Computed values

1. ScAl3O6 (R-3): HSE03 computed band gap 6.77 eV